Simulation summary

When Ca₃WO₆ (space group C2/m, #12) (uniaxial [100] strain of +3%, laterally clamped) is calculated with PET-MAD-S 1.6+D3(BJ) (machine-learned potential), the strain energy is 8.189 meV atom⁻¹ and the stress along the uniaxial loading direction (positive for tension) is 6.537 GPa.
When CsRbHfCl₄Br₂ (space group I-4m2, #119) is calculated with r²SCAN, the maximum zone-centre phonon frequency ω_max of the modelled cell is 310.7 1/cm.
When AgAlSnS4 (space group I-4) is calculated with GGA-PBEsol, the atomic volume is 23.2 Å^3/atom.
We ran GGA-PBEsol on SiSO (space group I2₁2₁2₁, #24) and found that its GH is 25.56 GPa, its Hill Young's modulus EH is 59.96 GPa, its maximum zone-centre phonon frequency ω_max of the modelled cell is 955.2 1/cm, its Poisson's ratio νH in the Hill approximation is 0.173, its longitudinal acoustic velocity (polycrystalline average) is 5.295 km s⁻¹ and its transverse wave speed cT in a polycrystalline solid is 3.330 km s⁻¹.